Simulation summary

The initial uptake of triethylaluminium after the inhibitor aniline (100 Pa; a full layer wherever it stays) on bare tungsten(110) versus amorphous SiO₂, OH coverage 4.1 nm⁻² (precursor partial pressure 10 Pa) was studied in transition-state theory on optB88-vdW//r2SCAN+rVV10 (no better than guessing on published processes) (remark: r2SCAN+rVV10 missed its lab check on sticking probabilities; first steps on ideal surfaces, not a film's selectivity; one patch of a glass that a learned potential made; the limits are for a further step that takes 1 s or no time; the slab has a lower form; this approach missed its lab check on selectivity; uptake on W(110) may be too high), where its lower bound on the base-10 logarithm of the uptake rate on W(110) relative to SiO₂ at 350 °C equals -1.5 and its upper limit of log10(R_W(110)/R_SiO₂) for uptake at 350 °C equals 0.0.